First-principles data

Calculations on K3TlF4 in Pm-3m with PBEsol yield a mean electronic dielectric constant ε∞ of 2.636, a long-wavelength index of refraction (isotropic average) of 1.624 and a Δn (ne − no) of 0.000.
With MACE-MPA-0 (machine-learned potential), we obtain for BaSr2ZrSn2O9 in P3m1, #156 a formation enthalpy of -2.69 eV atom⁻¹.
Calculations on Mn2W in C2/m, #12 with PBEsol yield an avg. 1NN shell distance (Mn site) of 2.678 Å.
Calculations on CdHg2Zn3S6 in Pmm2 with PBEsol yield a polycrystalline shear wave velocity of 2.028 km s⁻¹ and a θD from the mean sound velocity of 242.3 K.